Relaxed structures from a DFT study of these cases, among others:
- the reaction HBr(g) → HBr(surface, split or whole) on initially bare MgO(100), after adsorbing 0.7 HBr per nm²
- the reaction HBr(g) → HBr(surface, split or whole) on initially bare MgO(100), after adsorbing 2.8 HBr per nm²
- the removal of one surface atom as MgBr2(g) on initially bare MgO(100), after adsorbing 2.8 HBr per nm²
- the removal of one surface atom as H2O(g) on initially bare MgO(100), after adsorbing 2.8 HBr per nm²
- the reaction HBr(g) → HBr(surface, split or whole) on initially bare MgO(100), after adsorbing 5.7 HBr per nm²
- the removal of one surface atom as MgBr2(g) on initially bare MgO(100), after adsorbing 5.7 HBr per nm²
- the removal of one surface atom as H2O(g) on initially bare MgO(100), after adsorbing 5.7 HBr per nm²
- the reaction HBr(g) → HBr(surface, split or whole) on initially bare MgO(100), after adsorbing 8.5 HBr per nm²

They can include metastable forms and reference structures, such as a clean host or a free molecule. Learned potentials proposed many of the starting structures, and made any amorphous part.

The starting surface (48 Mg and 48 O atoms), relaxed in r2SCAN+rVV10 with the first 32 atoms held:
96
Lattice="11.8655 0 0 0 11.8655 0 0 0 24" pbc="T T F"
O 1.464 1.476 2
O 4.431 1.476 2
O 7.397 1.476 2
O 10.364 1.476 2
Mg 2.948 2.96 2.04
Mg 5.915 2.96 2.04
Mg 8.881 2.96 2.04
Mg 11.847 2.96 2.04
O 1.464 4.442 2
O 4.431 4.442 2
O 7.397 4.442 2
O 10.364 4.442 2
Mg 2.948 5.926 2.04
Mg 5.915 5.926 2.04
Mg 8.881 5.926 2.04
Mg 11.847 5.926 2.04
O 1.464 7.408 2
O 4.431 7.408 2
O 7.397 7.408 2
O 10.364 7.408 2
Mg 2.948 8.892 2.04
Mg 5.915 8.892 2.04
Mg 8.881 8.892 2.04
Mg 11.847 8.892 2.04
O 1.464 10.375 2
O 4.431 10.375 2
O 7.397 10.375 2
O 10.364 10.375 2
Mg 2.948 11.859 2.04
Mg 5.915 11.859 2.04
Mg 8.881 11.859 2.04
Mg 11.847 11.859 2.04
Mg 1.465 1.476 4.121
Mg 4.431 1.476 4.121
Mg 7.397 1.476 4.121
Mg 10.364 1.476 4.121
O 2.948 2.959 4.121
O 5.914 2.959 4.121
O 8.881 2.959 4.121
O 11.847 2.959 4.121
Mg 1.465 4.442 4.121
Mg 4.431 4.443 4.121
Mg 7.397 4.443 4.121
Mg 10.364 4.443 4.121
O 2.948 5.926 4.121
O 5.914 5.926 4.121
O 8.881 5.926 4.121
O 11.847 5.926 4.121
Mg 1.465 7.409 4.122
Mg 4.431 7.409 4.121
Mg 7.397 7.409 4.121
Mg 10.364 7.409 4.121
O 2.948 8.892 4.121
O 5.914 8.892 4.121
O 8.88 8.892 4.121
O 11.847 8.892 4.121
Mg 1.465 10.375 4.121
Mg 4.431 10.375 4.121
Mg 7.398 10.375 4.121
Mg 10.364 10.375 4.121
O 2.948 11.858 4.121
O 5.914 11.858 4.121
O 8.881 11.858 4.121
O 11.847 11.858 4.121
O 1.465 1.476 6.243
O 4.431 1.476 6.243
O 7.397 1.476 6.243
O 10.364 1.476 6.243
Mg 2.948 2.959 6.202
Mg 5.915 2.96 6.202
Mg 8.88 2.959 6.202
Mg 11.847 2.959 6.202
O 1.465 4.442 6.243
O 4.431 4.443 6.243
O 7.397 4.443 6.243
O 10.364 4.443 6.243
Mg 2.948 5.926 6.202
Mg 5.914 5.926 6.202
Mg 8.88 5.926 6.203
Mg 11.847 5.926 6.202
O 1.465 7.409 6.243
O 4.431 7.409 6.243
O 7.397 7.409 6.243
O 10.364 7.409 6.242
Mg 2.948 8.892 6.203
Mg 5.915 8.892 6.202
Mg 8.88 8.891 6.202
Mg 11.847 8.892 6.202
O 1.465 10.375 6.243
O 4.431 10.375 6.243
O 7.398 10.375 6.243
O 10.364 10.375 6.243
Mg 2.948 11.858 6.202
Mg 5.914 11.859 6.202
Mg 8.881 11.858 6.202
Mg 11.847 11.858 6.202

The surface at one coverage (1 Br, 1 H, 48 Mg and 48 O atoms), relaxed in r2SCAN+rVV10 with the first 32 atoms held:
98
Lattice="11.8655 0 0 0 11.8655 0 0 0 24" pbc="T T F"
O 1.464 1.476 2
O 4.431 1.476 2
O 7.397 1.476 2
O 10.364 1.476 2
Mg 2.948 2.96 2.04
Mg 5.915 2.96 2.04
Mg 8.881 2.96 2.04
Mg 11.847 2.96 2.04
O 1.464 4.442 2
O 4.431 4.442 2
O 7.397 4.442 2
O 10.364 4.442 2
Mg 2.948 5.926 2.04
Mg 5.915 5.926 2.04
Mg 8.881 5.926 2.04
Mg 11.847 5.926 2.04
O 1.464 7.408 2
O 4.431 7.408 2
O 7.397 7.408 2
O 10.364 7.408 2
Mg 2.948 8.892 2.04
Mg 5.915 8.892 2.04
Mg 8.881 8.892 2.04
Mg 11.847 8.892 2.04
O 1.464 10.375 2
O 4.431 10.375 2
O 7.397 10.375 2
O 10.364 10.375 2
Mg 2.948 11.859 2.04
Mg 5.915 11.859 2.04
Mg 8.881 11.859 2.04
Mg 11.847 11.859 2.04
Mg 1.466 1.478 4.12
Mg 4.433 1.477 4.118
Mg 7.395 1.479 4.121
Mg 10.363 1.48 4.117
O 2.949 2.958 4.117
O 5.911 2.956 4.115
O 8.879 2.956 4.118
O 11.851 2.959 4.115
Mg 1.47 4.435 4.115
Mg 4.434 4.44 4.121
Mg 7.398 4.443 4.127
Mg 10.353 4.447 4.135
O 2.944 5.926 4.119
O 5.912 5.923 4.118
O 8.892 5.937 4.149
O 11.84 5.941 4.138
Mg 1.468 7.407 4.126
Mg 4.435 7.408 4.117
Mg 7.402 7.398 4.135
Mg 10.353 7.398 4.085
O 2.944 8.893 4.12
O 5.914 8.896 4.115
O 8.896 8.885 4.138
O 11.837 8.882 4.137
Mg 1.474 10.384 4.113
Mg 4.433 10.377 4.12
Mg 7.39 10.381 4.115
Mg 10.363 10.379 4.126
O 2.949 11.859 4.117
O 5.913 11.859 4.117
O 8.881 11.855 4.119
O 11.848 11.855 4.12
Mg 2.954 -0.001 6.203
Mg 8.879 0.007 6.204
Mg 11.847 0.011 6.204
O 1.465 1.476 6.236
O 4.43 1.475 6.236
O 7.397 1.471 6.234
O 10.364 1.474 6.233
Mg 8.881 2.949 6.209
Mg 2.952 2.957 6.203
Mg 5.91 2.955 6.205
Mg 11.844 2.951 6.202
O 1.48 4.43 6.232
O 4.426 4.442 6.234
O 7.367 4.412 6.224
O 10.377 4.44 6.204
Mg 0.042 5.855 6.213
Mg 2.962 5.924 6.204
Mg 5.904 5.926 6.209
O 1.462 7.409 6.244
O 4.429 7.409 6.233
O 7.395 7.421 6.204
Mg 2.966 8.892 6.204
Mg 5.906 8.889 6.202
Mg 0.053 8.963 6.199
Mg 8.81 8.953 6.213
O 1.48 10.39 6.235
O 4.432 10.375 6.236
O 7.386 10.39 6.232
O 10.364 10.372 6.244
Mg 5.912 11.862 6.203
O 10.435 7.48 6.321
Mg 8.787 5.832 6.375
H 10.25 7.295 7.293
Br 9.36 6.407 8.926

The surface at one coverage (4 Br, 4 H, 48 Mg and 48 O atoms), relaxed in r2SCAN+rVV10 with the first 32 atoms held:
104
Lattice="11.8655 0 0 0 11.8655 0 0 0 24" pbc="T T F"
O 1.464 1.476 2
O 4.431 1.476 2
O 7.397 1.476 2
O 10.364 1.476 2
Mg 2.948 2.96 2.04
Mg 5.915 2.96 2.04
Mg 8.881 2.96 2.04
Mg 11.847 2.96 2.04
O 1.464 4.442 2
O 4.431 4.442 2
O 7.397 4.442 2
O 10.364 4.442 2
Mg 2.948 5.926 2.04
Mg 5.915 5.926 2.04
Mg 8.881 5.926 2.04
Mg 11.847 5.926 2.04
O 1.464 7.408 2
O 4.431 7.408 2
O 7.397 7.408 2
O 10.364 7.408 2
Mg 2.948 8.892 2.04
Mg 5.915 8.892 2.04
Mg 8.881 8.892 2.04
Mg 11.847 8.892 2.04
O 1.464 10.375 2
O 4.431 10.375 2
O 7.397 10.375 2
O 10.364 10.375 2
Mg 2.948 11.859 2.04
Mg 5.915 11.859 2.04
Mg 8.881 11.859 2.04
Mg 11.847 11.859 2.04
O 5.927 0.001 4.099
Mg 1.478 1.457 4.068
Mg 4.438 1.474 4.114
Mg 7.393 1.476 4.106
Mg 10.356 1.466 4.121
O 0.001 2.943 4.135
O 2.931 2.952 4.131
O 5.916 2.969 4.099
O 8.874 2.965 4.102
Mg 1.475 4.444 4.122
Mg 4.439 4.45 4.106
Mg 7.386 4.437 4.1
Mg 10.346 4.443 4.102
O 2.928 5.932 4.139
O 5.917 5.917 4.102
O 8.885 5.931 4.126
O 11.841 5.925 4.142
Mg 4.421 7.415 4.122
Mg 7.386 7.401 4.102
Mg 10.402 7.449 4.115
Mg 1.428 7.465 4.133
O 5.925 8.888 4.102
O 8.886 8.886 4.137
O 11.844 8.895 4.054
Mg 10.406 10.329 4.12
Mg 4.43 10.378 4.119
Mg 7.392 10.383 4.11
O 8.898 11.838 4.135
O 2.93 0.01 4.162
O 2.928 8.899 4.181
O 0 11.858 4.205
Mg 1.44 10.341 4.258
Mg 8.819 0.058 6.236
O 4.463 1.52 6.154
O 7.389 1.489 6.221
O 10.334 1.506 6.159
Mg 3.026 3.019 6.207
Mg 5.922 2.958 6.193
Mg 8.86 2.951 6.188
Mg 11.764 3 6.211
O 1.467 4.421 6.233
O 4.452 4.449 6.225
O 7.381 4.427 6.219
O 10.336 4.438 6.224
Mg 11.842 5.814 6.178
Mg 3.019 5.898 6.239
Mg 5.907 5.931 6.191
Mg 8.795 5.854 6.199
O 10.241 7.287 6.23
O 4.458 7.383 6.167
O 7.38 7.394 6.222
Mg 5.902 8.888 6.208
Mg 8.745 8.884 6.171
O 4.515 10.381 6.165
O 7.394 10.383 6.221
Mg 5.933 11.863 6.203
Mg 11.787 0.01 6.299
O 1.49 7.272 6.282
Mg 3.072 8.928 6.329
O 10.228 10.402 6.275
Mg 3.135 11.843 6.326
O 1.445 1.585 6.41
O 1.576 10.533 6.465
H 10.678 7.733 6.994
H 1.1 7.776 7.019
H 10.685 9.974 7.027
H 1.56 1.414 7.373
Mg 1.433 10.388 8.492
Br 11.4 8.5 8.788
Br 11.421 0.254 8.917
Br 3.146 0.485 8.947
Br 3.167 8.585 8.953

The surface at one coverage (4 Br, 4 H, 48 Mg and 48 O atoms), relaxed in r2SCAN+rVV10 with the first 32 atoms held:
104
Lattice="11.8655 0 0 0 11.8655 0 0 0 24" pbc="T T F"
O 1.464 1.476 2
O 4.431 1.476 2
O 7.397 1.476 2
O 10.364 1.476 2
Mg 2.948 2.96 2.04
Mg 5.915 2.96 2.04
Mg 8.881 2.96 2.04
Mg 11.847 2.96 2.04
O 1.464 4.442 2
O 4.431 4.442 2
O 7.397 4.442 2
O 10.364 4.442 2
Mg 2.948 5.926 2.04
Mg 5.915 5.926 2.04
Mg 8.881 5.926 2.04
Mg 11.847 5.926 2.04
O 1.464 7.408 2
O 4.431 7.408 2
O 7.397 7.408 2
O 10.364 7.408 2
Mg 2.948 8.892 2.04
Mg 5.915 8.892 2.04
Mg 8.881 8.892 2.04
Mg 11.847 8.892 2.04
O 1.464 10.375 2
O 4.431 10.375 2
O 7.397 10.375 2
O 10.364 10.375 2
Mg 2.948 11.859 2.04
Mg 5.915 11.859 2.04
Mg 8.881 11.859 2.04
Mg 11.847 11.859 2.04
O 11.854 11.859 4.045
Mg 1.424 1.444 4.141
Mg 10.399 1.432 4.137
Mg 4.428 1.481 4.12
Mg 7.399 1.47 4.139
O 5.899 2.947 4.128
O 8.889 2.96 4.126
O 11.851 2.957 4.135
Mg 1.479 4.445 4.111
Mg 4.432 4.444 4.114
Mg 7.393 4.448 4.106
Mg 10.354 4.447 4.103
O 2.952 5.93 4.105
O 5.921 5.929 4.098
O 8.874 5.926 4.106
O 11.845 5.929 4.103
Mg 1.477 7.403 4.102
Mg 4.441 7.403 4.108
Mg 7.392 7.407 4.105
Mg 10.351 7.404 4.098
O 2.934 8.905 4.134
O 5.916 8.886 4.111
O 8.893 8.893 4.126
O 11.85 8.89 4.126
Mg 1.417 10.411 4.112
Mg 4.447 10.369 4.131
Mg 7.403 10.379 4.137
Mg 10.398 10.42 4.137
O 2.94 0.006 4.196
O 5.895 0.007 4.154
O 2.944 2.93 4.173
O 8.898 11.858 4.183
O 7.387 1.517 6.199
O 10.332 1.673 6.249
Mg 5.939 2.997 6.208
Mg 8.816 3.037 6.206
Mg 11.841 3.101 6.169
O 1.452 4.493 6.191
O 4.468 4.474 6.156
O 7.392 4.467 6.223
O 10.351 4.478 6.217
Mg 2.958 5.93 6.209
Mg 5.915 5.929 6.195
Mg 8.878 5.927 6.193
Mg 11.844 5.928 6.188
O 1.477 7.392 6.223
O 4.447 7.392 6.225
O 7.387 7.389 6.224
O 10.356 7.372 6.215
Mg 11.84 8.749 6.151
Mg 3.023 8.81 6.216
Mg 8.816 8.815 6.206
Mg 5.921 8.883 6.212
O 1.504 10.22 6.247
O 10.344 10.171 6.242
O 4.441 10.339 6.208
O 7.404 10.335 6.208
Mg 3.041 11.789 6.241
Mg 8.735 0.001 6.345
O 1.512 1.632 6.313
Mg 2.981 3.116 6.346
Mg 5.958 11.812 6.368
O 4.414 1.481 6.512
H 1.183 10.682 7.038
H 1.231 1.191 7.131
H 10.545 1.183 7.075
H 10.537 10.661 7.075
Mg 4.231 1.365 8.568
Br 9.973 11.839 8.762
Br 2.28 11.674 8.887
Br 6.227 0.106 9.1
Br 3.286 3.571 9.074

A gas (2 Br and 1 Mg atoms), relaxed in r2SCAN+rVV10:
3
pbc="F F F"
Mg 0 0 -0.001
Br 2.313 -0.035 0.018
Br -2.313 0.035 -0.017

The surface at one coverage (8 Br, 8 H, 48 Mg and 48 O atoms), relaxed in r2SCAN+rVV10 with the first 32 atoms held:
112
Lattice="11.8655 0 0 0 11.8655 0 0 0 24" pbc="T T F"
O 1.464 1.476 2
O 4.431 1.476 2
O 7.397 1.476 2
O 10.364 1.476 2
Mg 2.948 2.96 2.04
Mg 5.915 2.96 2.04
Mg 8.881 2.96 2.04
Mg 11.847 2.96 2.04
O 1.464 4.442 2
O 4.431 4.442 2
O 7.397 4.442 2
O 10.364 4.442 2
Mg 2.948 5.926 2.04
Mg 5.915 5.926 2.04
Mg 8.881 5.926 2.04
Mg 11.847 5.926 2.04
O 1.464 7.408 2
O 4.431 7.408 2
O 7.397 7.408 2
O 10.364 7.408 2
Mg 2.948 8.892 2.04
Mg 5.915 8.892 2.04
Mg 8.881 8.892 2.04
Mg 11.847 8.892 2.04
O 1.464 10.375 2
O 4.431 10.375 2
O 7.397 10.375 2
O 10.364 10.375 2
Mg 2.948 11.859 2.04
Mg 5.915 11.859 2.04
Mg 8.881 11.859 2.04
Mg 11.847 11.859 2.04
O 5.911 5.922 4.033
O 11.844 11.855 4.033
O 5.936 0.015 4.106
Mg 1.419 1.431 4.109
Mg 10.398 1.425 4.139
Mg 4.426 1.489 4.097
Mg 7.414 1.493 4.118
O 11.838 2.936 4.12
O 2.959 2.97 4.14
Mg 1.477 4.438 4.097
Mg 10.351 4.43 4.096
Mg 4.478 4.49 4.133
Mg 7.347 4.477 4.139
O 0.004 5.948 4.106
O 8.858 5.917 4.12
Mg 1.482 7.426 4.118
Mg 4.465 7.358 4.139
Mg 7.352 7.363 4.109
Mg 10.359 7.421 4.097
O 5.906 8.869 4.12
O 8.892 8.903 4.14
Mg 1.414 10.409 4.139
Mg 4.419 10.363 4.096
Mg 7.41 10.37 4.097
Mg 10.411 10.422 4.133
O 2.925 11.85 4.12
O 8.884 0.008 4.179
O 8.868 2.946 4.192
O 5.929 2.962 4.179
O 2.951 5.94 4.179
O 2.935 8.879 4.192
O 11.862 8.895 4.179
O 4.41 1.447 6.122
O 1.435 4.421 6.123
O 10.392 4.47 6.145
O 10.343 7.38 6.122
O 4.459 10.403 6.145
O 7.368 10.354 6.122
O 1.547 1.558 6.236
Mg 2.95 2.961 6.25
Mg 11.848 3.061 6.172
Mg 8.982 5.927 6.172
Mg 11.82 5.899 6.191
O 7.481 7.492 6.237
Mg 8.883 8.894 6.25
Mg 5.915 8.993 6.172
Mg 5.888 11.832 6.191
Mg 3.05 11.859 6.172
O 10.312 1.536 6.255
Mg 5.857 2.848 6.305
O 4.372 4.384 6.281
O 7.458 4.391 6.255
Mg 2.837 5.869 6.305
O 4.379 7.469 6.255
Mg 11.79 8.781 6.304
O 1.525 10.323 6.255
O 10.306 10.317 6.28
Mg 8.77 11.801 6.305
Mg 8.945 3.024 6.364
Mg 3.013 8.957 6.364
O 7.387 1.466 6.478
O 1.454 7.398 6.478
H 1.089 1.1 6.997
H 10.777 1.107 7.017
H 4.814 4.826 7.041
H 7.028 4.856 7.016
H 4.844 7.039 7.016
H 7.023 7.034 6.997
H 1.096 10.788 7.016
H 10.748 10.759 7.041
Br 0.159 0.17 8.551
Mg 7.5 1.578 8.633
Br 6.092 6.104 8.552
Mg 1.565 7.512 8.633
Br 5.262 2.466 8.989
Br 9.222 3.299 8.977
Br 2.455 5.275 8.99
Br 11.19 8.396 8.987
Br 3.287 9.234 8.977
Br 8.386 11.204 8.988

The surface at one coverage (12 Br, 12 H, 48 Mg and 48 O atoms), relaxed in r2SCAN+rVV10 with the first 32 atoms held:
120
Lattice="11.8655 0 0 0 11.8655 0 0 0 24" pbc="T T F"
O 1.464 1.476 2
O 4.431 1.476 2
O 7.397 1.476 2
O 10.364 1.476 2
Mg 2.948 2.96 2.04
Mg 5.915 2.96 2.04
Mg 8.881 2.96 2.04
Mg 11.847 2.96 2.04
O 1.464 4.442 2
O 4.431 4.442 2
O 7.397 4.442 2
O 10.364 4.442 2
Mg 2.948 5.926 2.04
Mg 5.915 5.926 2.04
Mg 8.881 5.926 2.04
Mg 11.847 5.926 2.04
O 1.464 7.408 2
O 4.431 7.408 2
O 7.397 7.408 2
O 10.364 7.408 2
Mg 2.948 8.892 2.04
Mg 5.915 8.892 2.04
Mg 8.881 8.892 2.04
Mg 11.847 8.892 2.04
O 1.464 10.375 2
O 4.431 10.375 2
O 7.397 10.375 2
O 10.364 10.375 2
Mg 2.948 11.859 2.04
Mg 5.915 11.859 2.04
Mg 8.881 11.859 2.04
Mg 11.847 11.859 2.04
O 2.941 2.953 4.042
O 5.908 5.919 4.042
O 8.874 8.886 4.042
O 11.841 11.852 4.042
Mg 10.416 1.425 4.099
Mg 1.471 1.482 4.124
Mg 4.38 1.528 4.099
Mg 7.398 1.476 4.141
Mg 1.517 4.392 4.099
Mg 4.438 4.449 4.124
Mg 10.364 4.443 4.141
Mg 7.347 4.494 4.099
Mg 1.465 7.409 4.141
Mg 4.483 7.358 4.099
Mg 7.404 7.415 4.124
Mg 10.313 7.461 4.099
Mg 7.45 10.325 4.099
Mg 1.414 10.427 4.099
Mg 4.431 10.376 4.141
Mg 10.37 10.382 4.124
O 5.914 2.962 4.167
O 8.881 2.96 4.164
O 11.85 2.958 4.167
O 2.951 5.925 4.167
O 8.88 5.928 4.167
O 11.848 5.926 4.164
O 2.948 8.892 4.164
O 5.917 8.891 4.167
O 11.846 8.895 4.167
O 2.947 11.861 4.167
O 5.915 11.859 4.164
O 8.883 11.858 4.167
H 0.663 0.674 6.2
O 1.347 1.358 6.175
O 7.397 1.476 6.192
Mg 8.882 2.961 6.241
H 3.629 3.64 6.199
O 4.314 4.325 6.175
O 10.364 4.442 6.192
Mg 11.849 5.927 6.242
H 6.595 6.606 6.2
O 7.28 7.291 6.175
O 1.464 7.409 6.192
Mg 2.949 8.893 6.241
H 9.562 9.573 6.199
O 10.246 10.257 6.175
O 4.431 10.375 6.192
Mg 5.916 11.86 6.242
Mg 2.952 0.002 6.267
O 4.484 1.415 6.337
O 10.303 1.529 6.337
Mg 5.918 2.968 6.267
Mg 11.856 2.963 6.267
O 7.45 4.382 6.337
O 1.404 4.495 6.337
Mg 2.957 5.93 6.268
Mg 8.885 5.934 6.267
O 10.417 7.348 6.337
O 4.37 7.462 6.337
Mg 5.923 8.896 6.267
Mg 11.851 8.901 6.267
O 1.517 10.314 6.337
O 7.337 10.428 6.337
Mg 8.89 11.862 6.268
H 10.57 1.261 7.234
H 4.216 1.683 7.233
H 1.672 4.227 7.233
H 7.183 4.649 7.234
H 4.638 7.194 7.234
H 10.149 7.616 7.233
H 7.605 10.16 7.233
H 1.25 10.582 7.234
Br 8.875 0.003 8.947
Br 5.925 2.953 8.947
Br 11.841 2.97 8.947
Br 2.942 5.936 8.947
Br 8.891 5.919 8.947
Br 5.908 8.903 8.947
Br 11.858 8.886 8.947
Br 2.959 11.852 8.947
Mg 1.467 1.478 10.294
Mg 4.434 4.445 10.294
Mg 7.4 7.411 10.294
Mg 10.367 10.377 10.294
Br 2.95 2.962 11.699
Br 5.916 5.928 11.699
Br 8.883 8.895 11.699
Br 11.849 11.861 11.699

The surface at one coverage (12 Br, 12 H, 48 Mg and 48 O atoms), relaxed in r2SCAN+rVV10 with the first 32 atoms held:
120
Lattice="11.8655 0 0 0 11.8655 0 0 0 24" pbc="T T F"
O 1.464 1.476 2
O 4.431 1.476 2
O 7.397 1.476 2
O 10.364 1.476 2
Mg 2.948 2.96 2.04
Mg 5.915 2.96 2.04
Mg 8.881 2.96 2.04
Mg 11.847 2.96 2.04
O 1.464 4.442 2
O 4.431 4.442 2
O 7.397 4.442 2
O 10.364 4.442 2
Mg 2.948 5.926 2.04
Mg 5.915 5.926 2.04
Mg 8.881 5.926 2.04
Mg 11.847 5.926 2.04
O 1.464 7.408 2
O 4.431 7.408 2
O 7.397 7.408 2
O 10.364 7.408 2
Mg 2.948 8.892 2.04
Mg 5.915 8.892 2.04
Mg 8.881 8.892 2.04
Mg 11.847 8.892 2.04
O 1.464 10.375 2
O 4.431 10.375 2
O 7.397 10.375 2
O 10.364 10.375 2
Mg 2.948 11.859 2.04
Mg 5.915 11.859 2.04
Mg 8.881 11.859 2.04
Mg 11.847 11.859 2.04
O 2.955 2.955 4.045
O 8.887 8.884 4.045
Mg 1.45 10.392 4.047
Mg 7.438 1.414 4.104
Mg 4.387 1.518 4.102
Mg 10.372 1.483 4.116
O 11.838 2.951 4.059
Mg 4.371 4.411 4.101
Mg 10.433 4.395 4.116
Mg 7.388 4.454 4.108
O 2.957 5.92 4.132
Mg 1.473 7.395 4.099
Mg 4.446 7.395 4.105
Mg 10.323 7.45 4.101
Mg 7.432 7.467 4.103
O 2.932 8.91 4.13
O 5.923 8.885 4.133
O 11.858 8.904 4.14
Mg 4.444 10.369 4.101
O 2.936 11.849 4.141
O 8.878 11.861 4.063
O 5.911 0.017 4.194
Mg 1.455 1.558 4.178
O 5.911 2.946 4.159
O 8.868 2.968 4.171
Mg 1.465 4.358 4.173
O 5.917 5.924 4.168
O 8.895 5.927 4.163
O 11.826 5.93 4.19
Mg 7.479 10.37 4.172
Mg 10.286 10.382 4.176
O 11.859 11.848 4.208
Mg 0.062 8.813 6.145
Mg 3.027 11.784 6.148
H 9.467 0.704 6.171
O 10.154 1.388 6.197
Mg 5.944 3.046 6.167
O 7.384 4.457 6.179
O 1.543 4.652 6.248
Mg 8.805 5.887 6.176
Mg 2.965 6.046 6.186
O 1.487 7.437 6.166
O 4.45 7.393 6.192
Mg 5.796 8.877 6.187
O 4.405 10.356 6.167
Mg 11.716 0.145 6.321
O 1.52 1.22 6.264
O 4.496 1.429 6.253
Mg 8.866 2.983 6.27
O 4.48 4.491 6.284
O 10.287 4.525 6.326
Mg 0.06 5.962 6.323
O 10.412 7.335 6.254
O 7.355 7.36 6.284
Mg 3.016 8.827 6.314
O 7.193 10.3 6.252
O 10.631 10.319 6.269
Mg 5.879 11.784 6.329
O 7.283 1.561 6.363
Mg 5.911 5.932 6.385
O 1.531 10.314 6.371
H 1.575 3.909 6.852
H 7.925 10.242 6.869
H 1.616 1.855 6.982
H 4.009 1.855 6.988
H 3.989 4.071 7.015
H 9.991 7.824 6.991
H 7.775 7.85 7.016
H 10.016 10.202 7.003
H 10.604 4.209 7.187
H 7.524 1.337 7.28
H 1.396 10.445 7.333
Br 3.09 2.845 8.801
Br 9.005 8.759 8.799
Br 8.889 2.95 8.973
Br 11.852 5.834 9.008
Br 5.899 5.945 9.04
Br 2.96 8.878 9.028
Br 0.101 11.742 9.005
Br 6.003 11.853 9.019
Mg 7.403 4.441 10.336
Mg 4.499 1.436 10.386
Mg 10.413 7.339 10.382
Mg 1.538 10.306 10.475
Br 2.981 0.022 11.821
Br 5.914 2.98 11.775
Br 8.865 5.932 11.772
Br 11.822 8.86 11.818

The surface at one coverage (16 Br, 16 H, 48 Mg and 48 O atoms), relaxed in r2SCAN+rVV10 with the first 32 atoms held:
128
Lattice="11.8655 0 0 0 11.8655 0 0 0 24" pbc="T T F"
O 1.464 1.476 2
O 4.431 1.476 2
O 7.397 1.476 2
O 10.364 1.476 2
Mg 2.948 2.96 2.04
Mg 5.915 2.96 2.04
Mg 8.881 2.96 2.04
Mg 11.847 2.96 2.04
O 1.464 4.442 2
O 4.431 4.442 2
O 7.397 4.442 2
O 10.364 4.442 2
Mg 2.948 5.926 2.04
Mg 5.915 5.926 2.04
Mg 8.881 5.926 2.04
Mg 11.847 5.926 2.04
O 1.464 7.408 2
O 4.431 7.408 2
O 7.397 7.408 2
O 10.364 7.408 2
Mg 2.948 8.892 2.04
Mg 5.915 8.892 2.04
Mg 8.881 8.892 2.04
Mg 11.847 8.892 2.04
O 1.464 10.375 2
O 4.431 10.375 2
O 7.397 10.375 2
O 10.364 10.375 2
Mg 2.948 11.859 2.04
Mg 5.915 11.859 2.04
Mg 8.881 11.859 2.04
Mg 11.847 11.859 2.04
Mg 7.344 1.531 4.046
O 8.899 2.943 4.044
O 11.848 5.915 4.045
Mg 1.408 7.465 4.043
O 2.941 8.897 4.041
Mg 4.372 10.437 4.041
O 2.952 11.851 4.046
O 5.929 11.855 4.03
Mg 4.484 1.431 4.121
Mg 10.323 1.522 4.145
O 5.93 2.943 4.059
Mg 1.423 4.499 4.143
Mg 10.314 4.489 4.051
O 8.898 5.908 4.077
Mg 10.41 7.35 4.135
Mg 4.368 7.467 4.132
O 11.851 8.89 4.067
Mg 1.513 10.335 4.13
Mg 10.424 10.312 4.141
Mg 7.336 10.422 4.13
Mg 1.54 1.41 4.156
Mg 7.452 4.384 4.151
O 2.895 5.979 4.235
O 5.865 8.942 4.232
O 8.86 0.016 4.255
O 2.965 2.958 4.281
O 11.822 2.981 4.261
Mg 4.521 4.372 4.272
O 5.926 5.92 4.284
Mg 7.464 7.317 4.262
O 8.883 8.875 4.289
O 11.85 11.846 4.271
O 1.487 4.407 6.245
Mg 2.996 5.902 6.249
O 4.413 7.446 6.219
Mg 5.928 8.836 6.236
O 7.423 10.375 6.225
O 10.408 1.399 6.268
O 1.458 1.476 6.285
Mg 0.075 2.903 6.276
O 10.368 10.364 6.327
Mg 8.935 11.789 6.261
O 4.373 4.546 6.443
Mg 5.931 5.904 6.431
Mg 8.804 8.788 6.432
Mg 3.062 3.021 6.453
O 7.298 7.47 6.471
H 10.98 9.621 6.497
Mg 0.005 11.838 6.508
H 2.145 0.898 6.655
Br 4.717 0.959 6.757
Br 7.653 3.894 6.848
Br 10.912 7.237 6.842
Br 1.892 10.088 6.861
H 10.005 1.885 7.013
H 1.057 4.857 6.996
H 3.939 7.85 6.967
H 6.953 10.814 6.955
H 8.61 5.108 8.312
H 9.711 6.209 8.345
O 2.923 3.114 8.496
Br 11.187 3.587 8.52
O 5.796 6.044 8.493
O 8.737 9.04 8.481
H 3.693 11.605 8.476
Mg 4.571 4.396 8.55
Br 2.388 6.565 8.591
Mg 7.379 7.377 8.601
O 11.607 11.814 8.558
Br 8.315 0.462 8.657
H 5.952 2.202 8.682
Br 5.436 9.415 8.664
H 8.009 9.634 8.736
H 2.062 3.475 8.757
O 8.906 5.907 8.841
H 0.423 8.732 8.774
H 11.384 0.837 8.879
H 5.146 6.647 8.888
Mg 10.192 10.359 9.125
O 5.477 2.758 9.312
O 0.026 9.32 9.431
O 3.28 11.762 9.352
Mg 1.232 11.091 9.756
H 3.841 11.275 9.989
Mg 3.555 1.996 10.061
Mg 9.113 5.697 10.898
Br 1.25 1.476 11.09
Mg 6.152 2.941 11.147
Br 4.163 4.495 11.343
Br 7.372 7.379 11.259
Mg 0.018 8.677 11.299
Br 8.568 3.36 11.556
Br 11.45 6.235 11.572
Br 2.281 9.617 11.692
Br 10.11 10.422 11.696
Br 5.144 0.787 11.875
